Calculated properties

Task: estimate the PBEsol result for neutral Mg on the Pt site (Mg_{Pt}) in SrMg2PtIn in I4mm (25-atom host supercell).
Answer: density of states within about 0.4 eV of the Fermi energy 0.542 states/eV per atom